Computed values

monoclinic Ti3Zn2Ga [C2/m], Si_{Ga} defect, substitution level 1/6 / r2SCAN / substitutional energy: -0.28 eV
delafossite AgInO2 [R-3m], Al substituting for Ag, 1 in 16 / r2SCAN (remark: doubtful) / theoretical E_gap (HOMO-LUMO): 0.085 eV